Computed values

Calculations on PtTe (R-3m) with r2SCAN+rVV10 yield a heat of formation of -0.37 eV atom⁻¹.